DFT results

interstitial O near the SiO₂/Si(110) interface, on the a-SiO₂ side, 4.8 Å from interface 1, bonds to Si: 2 at charge 0, 2 at charge -2 | HSE06 (remark: one site in one model; one charge is only metastable; the defect moves or rebonds away from this site; not converged with the cell's size; its depth differs with its charge; this method missed its lab check) | energy of the -1/-2 charge transition level above the valence-band maximum of silicon -0.71 eV | thermodynamic transition level (-1/-2), energy below the conduction band minimum of Si 1.84 eV | Fermi level above the amorphous SiO₂ VBM at which charge states -1 and -2 have equal formation energy 2.88 eV | depth of the (-1/-2) defect level below the conduction band edge of amorphous SiO₂ 4.59 eV
a Si vacancy near the interface of HfSiO4 on Si(001), 1.8 Å into the Si from interface 1, the upper (001) face of Si against HfSiO4, at a site bonded to 4 Si | HISS (remark: one site in one model; the defect moves or rebonds away from this site; includes a wider rearrangement of the stack; the same calculation in HSE06 missed its lab check) | energy of the +1/0 charge transition level above the valence-band maximum of silicon 0.96 eV
O vacancy complexed with added hydrogen near the interface of a Si₄O₅N₂ film with its Si(001) substrate, 4.7 Å into the a-Si₄O₅N₂ from interface 1 | HSE06 (remark: one site in one model; one charge is only metastable; its depth differs with its charge; this method missed its lab check) | energy of the 0/-1 charge transition level above the valence-band maximum of silicon 1.59 eV
boron on the silicon site near the Si₃N₄/silicon(001) interface, in the silicon, 0.7 Å away from interface 1 | r2SCAN (remark: one site in one model; includes a wider rearrangement of the stack; the same calculation in HSE06 missed its lab check) | energy of the +1/0 charge transition level above the valence-band maximum of silicon 0.14 eV | energy of the 0/-1 charge transition level above the valence-band maximum of silicon 0.31 eV
Sb-substituted Si dangling-bond site (two Si and one O back-bonds) near the Al₂O₃/Si(001) interface, interface 2 (lower Si(001) face in contact with Al₂O₃), 0.6 Å into the Si | HISS (remark: one site in one model; the same calculation in HSE06 missed its lab check) | energy of the 0/-1 charge transition level above the valence-band maximum of silicon 0.43 eV | energy of the -1/-2 charge transition level above the valence-band maximum of silicon 1.38 eV
O vacancy complexed with added sulfur near the interface of a HfO₂ film with its Si(001) substrate, located 0.3 Å into the amorphous HfO₂ film from interface 1, the upper (001) silicon surface | HSE06 (remark: one site in one model; includes a wider rearrangement of the stack; this method missed its lab check) | energy of the +2/0 charge transition level above the valence-band maximum of silicon 0.63 eV